compound; system; method; remark; result
reaction Ru(dmbd)* → Ru(CH3C(CH)C(CH2)CH3)* + H* on Ru(10-15); dmbd: 2,3-dimethylbutadiene; harmonic transition-state theory on rev-vdW-DF2; this method missed its lab check on barriers; "log10 of the rate constant of the forward reaction in s⁻¹ at 200 °C 7.5; log10 of the rate constant of the forward reaction in s⁻¹ at 300 °C 8.6; log10 of the rate constant of the forward reaction in s⁻¹ at 400 °C 9.3; log10(k_rev/s⁻¹) at 300 °C, per site at unit coverages 6.4"
Sn(NMe2)4 adsorbed on Ge(100)-(2×1), with one Cl on each dimer atom; undissociated, 0.78 molecules/nm²; RPBE-D3//r²SCAN+rVV10; "not checked against measurements; the gap nearly closes, so it's sensitive to the cell and method; at best metastable, as a reacted form is lower in r2SCAN+rVV10"; binding energy to the surface (negative if bound) -0.59 eV
Rh Σ5 (001) twist GB (fcc) with Si; A = 0.72 nm² per solute; r2SCAN; only its sign was checked against measurements; "ΔW_sep per solute atom (Rice-Wang), as-cleaved solute site, negative for embrittlement 0.03 eV; work of separation with solute minus that without, per area (solute not moved to another surface site after cleavage) 0.01 J m⁻²"
Me2AlCl on F-terminated Si(111) (one F per top-layer Si atom); undissociated, 0.87 molecules/nm²; RPA@PBEsol//r²SCAN+rVV10; "not checked against measurements; an idealized termination; counts from the monomer, though the vapour can be largely dimers; at best metastable, as a reacted form is lower in r2SCAN+rVV10"; binding energy to the surface (negative if bound) -0.28 eV